First-principles data

Calculations on decohesion at a (100) layer of zinc atoms substituting for molybdenum in cubic Mo (Im-3m) (Γ_Zn = 2.52 nm⁻² (1 per 4 primitive 2D cells), cell charge q = 0, cleaved between atomic planes spaced by 1.58 Å) with RPBE on rescaled r2SCAN geometries (remark: the same calculation in r2SCAN missed its lab check; may be of another magnetic state) yield a change in relaxed cleavage energy per zinc atom (energy of segregation from the crystal to the cleaved surface, negative means embrittlement) of -1.92 eV and a relative shift of the relaxed separation work from the pure-crystal value of -12.8 %.